{"compound": "RuNiSi2", "space_group": "P21", "system": "(001) surface plane, 13.7 Å film", "method": "MACE-MPA-0+D3(BJ) (machine-learned potential)", "γ_surf [J/m²]": 2.41}
{"compound": "lautite (CuAsS)", "space_group": "Pnma", "system": "(010) surface, 5.6 Å film", "method": "rSCAN", "remark": "doubtful: it includes the strain energy of another functional's geometry", "γ_surf [J/m²]": 0.52}
{"compound": "beta-Ge3N4", "space_group": "P63/m", "system": "(0001) surface plane, 7.7 Å film", "method": "GGA-PBE", "remark": "doubtful: it includes the strain energy of another functional's geometry", "γ_surf [J/m²]": 1.94}
{"compound": "rutile-type ZrO2", "space_group": "P42/mnm", "system": "(001) surface plane, 8.1 Å film", "method": "LAK", "remark": "doubtful: it includes the strain energy of another functional's geometry", "γ_surf [J/m²]": 2.06, "measured": "ZrO2 (amorphous): mean surface energy = 0.5 J/m² (surface in air, drop solution calorimetry)"}
{"compound": "ordered CoGe0.5Si0.5", "space_group": "P21", "system": "(100) surface plane, 4.5 Å film", "method": "PW91", "remark": "doubtful: it includes the strain energy of another functional's geometry", "γ_surf [J/m²]": 1.46}
{"compound": "FeNiB2", "space_group": "P21/m", "system": "(010) surface plane, 7.5 Å film", "method": "GGA-PBEsol", "remark": "doubtful", "γ_surf [J/m²]": 3.30}
{"compound": "Hf2TiCN2", "space_group": "I4/mmm", "system": "(001) surface, 20.6 Å film", "method": "GGA-PBE", "γ_surf [J/m²]": 0.96}
{"compound": "ε-CoSi", "system": "(001) surface plane, 8.8 Å film", "method": "WC", "remark": "doubtful: it includes the strain energy of another functional's geometry", "γ_surf [J/m²]": 2.37}
{"compound": "wurtzite CdSe", "space_group": "P63mc", "system": "(10-10) surface, 11.2 Å film", "method": "GGA-PBEsol", "γ_surf [J/m²]": 0.30}
{"compound": "ordered Hg0.5Zn0.5Te", "space_group": "P3m1", "system": "(11-20) surface plane, 6.8 Å film", "method": "GGA-PBEsol", "remark": "doubtful: it includes the strain energy of another functional's geometry", "γ_surf [J/m²]": 0.20}
{"compound": "MgZn2O3", "space_group": "P3m1", "system": "(11-20) surface plane, 6.5 Å film", "method": "r2SCAN+D3(BJ)-ATM", "γ_surf [J/m²]": 1.40}
{"compound": "TiIrO4", "space_group": "Cmmm", "system": "(010) surface plane, 9.7 Å film", "method": "GGA-PBE", "remark": "doubtful: it includes the strain energy of another functional's geometry", "γ_surf [J/m²]": 0.92}
{"compound": "LaMnSi2", "space_group": "Cmcm", "system": "(001) surface plane, 4.0 Å film", "method": "GGA-PBEsol", "γ_surf [J/m²]": 1.59}
{"compound": "Pt2Mo-type VNi2", "space_group": "Immm", "system": "(001) surface plane, 11.3 Å film", "method": "GGA-PBE", "remark": "doubtful: it includes the strain energy of another functional's geometry", "γ_surf [J/m²]": 2.63}
{"compound": "Co2FeAl", "space_group": "Fm-3m", "system": "(110) surface plane, 4.0 Å film", "method": "EAM (force field)", "γ_surf [J/m²]": 1.61}
{"compound": "PrFe2GaSb", "space_group": "I4mm", "system": "(100) surface plane, 8.2 Å film", "method": "SevenNet-l3i5 (machine-learned potential)", "γ_surf [J/m²]": 0.94}
{"compound": "LiSbTe2", "space_group": "P-3m1", "system": "(10-10) surface, 7.4 Å film", "method": "PET-OMAD-S (machine-learned potential)", "γ_surf [J/m²]": 0.22}
{"compound": "Cs3NbAl2C3", "space_group": "P-62m", "system": "(10-10) surface plane, 5.4 Å film", "method": "GGA-PBE", "γ_surf [J/m²]": 0.39}
{"compound": "Al3B2P2As3", "space_group": "R3m", "system": "(11-20) surface plane, 7.5 Å film", "method": "GGA-PBE", "γ_surf [J/m²]": 0.66}
{"compound": "dhcp Pd", "space_group": "P63/mmc", "system": "(10-10) surface, 9.5 Å film", "method": "GGA-PBEsol", "γ_surf [J/m²]": 1.79, "measured": "Pd (fcc, Fm-3m): mean surface energy = 2.1 J/m²"}
{"compound": "anti-K2NiF4-type Ca4Bi2O", "system": "(100) surface plane, 11.7 Å film", "method": "SevenNet-0 (machine-learned potential)", "γ_surf [J/m²]": 0.54}
{"compound": "K2PtH4", "space_group": "I4/mmm", "system": "(100) surface plane, 5.7 Å film", "method": "GGA-PBEsol", "γ_surf [J/m²]": 0.23}
{"compound": "hydrophilite (CaCl2)", "system": "(010) surface plane, 6.5 Å film", "method": "r²SCAN", "γ_surf [J/m²]": 0.31}
{"compound": "WMo2C3", "space_group": "P-6m2", "system": "(11-20) surface plane, 5.8 Å film", "method": "r2SCAN+SOC", "remark": "doubtful: it includes the strain energy of another functional's geometry", "γ_surf [J/m²]": 3.77}